DFT results

| formula | space group | theory | surface energy [J/m²] |
|---|---|---|---|
| InAlN₂(100) slab | Pna2₁ | r²SCAN+rVV10 | 2.05 |